Within PBEsol on HSE06 geometries, a nearest-neighbor H_{i}–Sc_{Hf} pair in ZrHfO4 [Pc, monoclinic] (polar orthorhombic phase, Hf and Zr in alternate (001) planes, charge -1, spin 1/2, about C1 symmetry, nucleus: Zr with 7 O at 2.04 to 2.29 Å, 3.55 Å from the atom with the most spin) (remark: hardly checked against measurements for such a metal; this charge is never the stable one; much of the isotropic part may be the PAW potential's error; the isotropic part is numerically unsure by about 3 MHz; the orbital term is left out, and may be large; the isotropic part lacks core polarization) is found to have an isotropic ⁹¹Zr HFCC of -10.6 MHz.
Within HSE06 hybrid DFT, C on O's site next to Cl on O's site in monoclinic ZrO2 [P21/c] (charge -2, spin 1/2, on the O site with 4 Zr at a mean 2.21 Å and the O site with 3 Zr at a mean 2.09 Å, about C1 symmetry, nucleus: Zr with 7 O at 2.02 to 2.31 Å, 3.27 Å from the atom with the most spin) (remark: hardly checked against measurements for such a metal; much of the isotropic part may be the PAW potential's error; the isotropic part is numerically unsure by about 3 MHz; the orbital term is left out, and may be large; the isotropic part lacks core polarization) is found to have an isotropic ⁹¹Zr HFCC of 4.50 MHz.